{"formula": "La2NiPdAs2", "sg": "P-6m2", "xc": "DFT-r2SCAN", "palladium 4d occupation number per atom": 9.2, "centroid of the occupied Pd 4d PDOS (EF = 0) [eV]": -3.67, "arsenic 4s occupation number per atom": 1.5, "centroid of the occupied As 4s PDOS (EF = 0) [eV]": -11.40, "arsenic 4p occupation number per atom": 3.8, "centroid of the occupied As 4p PDOS (EF = 0) [eV]": -3.40}
{"formula": "Fe5Ni4Cu", "sg": "P-1", "xc": "DFT-r2SCAN", "magnetic moment on the copper atom [Bohr magnetons]": 0.08}
{"formula": "LaAg2Si2", "sg": "I4/mmm", "xc": "DFT-r2SCAN", "reflectivity at 450 nm [%]": 48, "reflectivity at 550 nm [%]": 46, "reflectivity at 633 nm [%]": 43, "reflectivity at 650 nm [%]": 42}
{"formula": "rhombohedral Li2SeCl6", "sg": "#148", "xc": "r2SCAN+rVV10", "hole effective mass mh* in the (001) plane [mₑ]": 4.0, "mh* (∥ c) [mₑ]": 13}
{"formula": "trigonal Cu3P2S8", "sg": "#164", "xc": "r2SCAN+rVV10", "bulk modulus B0 [GPa]": 21}
{"formula": "BaAuAl2Ge", "sg": "I4mm", "xc": "DFT-r2SCAN", "germanium 4s occupation number per atom": 1.5, "centroid of the occupied Ge 4s PDOS (EF = 0) [eV]": -8.46, "germanium 4p occupation number per atom": 3.3, "centroid of the occupied Ge 4p PDOS (EF = 0) [eV]": -2.82}
{"formula": "orthorhombic BaCa7", "sg": "#71", "xc": "DFT-r2SCAN", "D_calc [g/cm3]": 1.87}
{"formula": "monoclinic Cd5(BO3)3Cl", "sg": "#8", "xc": "DFT-r2SCAN", "effective electron mass at 14° to the a* axis [mₑ]": 0.35, "electron effective mass along b [mₑ]": 0.38, "me* (14° from [001]) [mₑ]": 0.41}
{"formula": "monoclinic K2BaUSe4", "sg": "#10", "xc": "r2SCAN+rVV10", "computed bandgap energy [eV]": 0.53}
{"formula": "antifluorite K2PdCl6", "xc": "DFT-r2SCAN", "Pugh's ratio B/G": 1.88, "longitudinal sound velocity [km/s]": 3.27, "shear sound velocity [km/s]": 1.82, "mean acoustic wave velocity [km/s]": 2.03, "Debye characteristic temperature [K]": 204, "amorphous limit of the lattice thermal conductivity [W m-1 K-1]": 0.44}
{"formula": "orthorhombic Li3CuS2", "sg": "#72", "xc": "DFT-r2SCAN", "energy separation ΔE to the next valence band [eV]": 0.36}
{"formula": "monoclinic K2AcNpSe4", "sg": "#10", "xc": "r2SCAN+rVV10", "cell volume per atom [Å³/atom]": 32.2}
{"formula": "triclinic C12H8O4N2", "sg": "#2", "xc": "r2SCAN with spin–orbit coupling", "valence-band spin splitting [meV]": 0.00, "spin-splitting coefficient αVB [eV Å]": 0.00, "conduction band spin-splitting energy [meV]": 0.00, "linear spin-splitting coefficient of the conduction band [eV Å]": 0.00}
{"formula": "RbCuMgSe2", "sg": "Cmme", "xc": "r2SCAN+rVV10", "dE_g/dP [meV/GPa]": -85.6, "computed slope of Eg versus the natural logarithm of volume [eV]": 2.15, "computed V(∂Eg^dir/∂V) [eV]": 2.03, "K [GPa]": 25.1}
{"formula": "Sc2Pt2Au", "sg": "P4/mbm", "xc": "DFT-r2SCAN", "cell volume per atom [Å³/atom]": 18.3}
{"formula": "ScZn3", "sg": "Pnma", "xc": "DFT-r2SCAN", "reflectivity at 450 nm [%]": 53, "reflectivity at 550 nm [%]": 60, "reflectivity at 633 nm [%]": 59, "reflectivity at 650 nm [%]": 59}
{"formula": "tetragonal Au6SnSb", "sg": "#139", "xc": "DFT-r2SCAN", "ε″ (interband, 0.5 eV)": 99, "ε″ (interband, 0.75 eV)": 78, "ε″ (interband, 1 eV)": 47, "ε″ (interband, 1.25 eV)": 45, "ε″ (interband, 1.5 eV)": 34, "ε″ (interband, 2 eV)": 23}
{"formula": "tetragonal Ba5Bi2OTe", "sg": "#123", "xc": "r2SCAN+rVV10", "hole effective mass mh* in the (001) plane [mₑ]": 0.21, "mh* (∥ c) [mₑ]": 4.5}
{"formula": "monoclinic Zr2Fe7", "sg": "#12", "xc": "DFT-r2SCAN", "N_4d(EF) of Zr in states/(eV·Zr atom)": 0.54, "N_3d(EF) of Fe in states/(eV·Fe atom)": 0.45}
{"formula": "orthorhombic CaCuAsO4", "sg": "#74", "xc": "DFT-r2SCAN", "dE_g/dP [meV/GPa]": -15.7, "computed slope of Eg versus the natural logarithm of volume [eV]": 1.28, "computed V(∂Eg^dir/∂V) [eV]": 1.28, "K [GPa]": 81.5}
{"formula": "CaHfBi", "sg": "P4/nmm", "xc": "r2SCAN+rVV10", "remark": "metallic, and in good metals electrons carry most of the heat", "Pugh's ratio B/G": 1.68, "longitudinal sound velocity [km/s]": 3.59, "shear sound velocity [km/s]": 2.07, "mean acoustic wave velocity [km/s]": 2.29, "Debye characteristic temperature [K]": 228, "amorphous limit of the lattice thermal conductivity [W m-1 K-1]": 0.48}
{"formula": "monoclinic Na3Ca(CO3)(PO4)", "sg": "#11", "xc": "DFT-r2SCAN", "cell volume per atom [Å³/atom]": 12.5}
{"formula": "monoclinic HgZn2TeO6", "sg": "#15", "xc": "DFT-r2SCAN", "zz component of the Zn electric-field-gradient tensor in its principal axis system [×10²¹ V/m²]": 7.93, "EFG asymmetry (Zn)": 0.62, "abs(CQ) for Zn [MHz]": 23.4, "highest Zn NQR frequency [MHz]": 6.60, "zz component of the Te electric-field-gradient tensor in its principal axis system [×10²¹ V/m²]": -4.38, "EFG asymmetry (Te)": 0.49}
{"formula": "rhombohedral Li2Zn(CO3)2", "sg": "#148", "xc": "DFT-r2SCAN", "energy separation ΔE to the next valence band [eV]": 0.13}